Within GGA-PBE, the (100) surface plane of C49-titanium disilicide (7.1 Å thick film) is found to have a DOS within ~0.2 eV of EF of 0.640 states/eV per atom.
The (100) surface of LuNi2B2C (I4/mmm) (5.1 Å film) was studied in PET-MAD-S 1.6 (machine-learned potential), where its surface formation energy equals 2.44 J m⁻².
The (11-20) surface plane of trigonal ordered In0.5Ga0.5As (P3m1, No. 156) (4.2 Å thick film) was studied in GGA-PBE, where its avg. NN distance rNN equals 2.481 Å, its slab thickness between the outermost nuclei equals 2.804 Å and its min. internuclear distance equals 2.432 Å.
Within PET-OMat-S (machine-learned potential), monoclinic ordered YSc1.5Al0.5N3 (C2/m, No. 12) (remark: without LO-TO splitting) is found to have a highest Γ-point phonon frequency of 616 cm^-1.
Within r2SCAN+rVV10, a sheet of BiAs2Sb3Se4Te5 (remark: doubtful: it includes the strain energy of another functional's geometry) is found to have an alloy formation energy referenced to the corresponding Bi3Sb3Se4Te5 and As3Sb3Se4Te5 sheets of 6.619 meV/atom.
Within GGA-PBE, a neutral Fe-site vacancy in rhombohedral FeCoSi4 (R-3m, No. 166) (supercell size: 24 atoms) is found to have a DOS within ~0.4 eV of EF of 0.490 states/eV per atom.
Within SCAN, the (111) surface plane of antifluorite magnesium germanide (Fm-3m, No. 225) (11.0 Å thick film) is found to have an EA of 2.60 eV.
A Mg substitutional on Sb (site 2 of 3) in a sheet of BiSb3S3Te3 (1 out of 6) was studied in LAK (remark: doubtful), where its work function Φ equals 5.48 eV.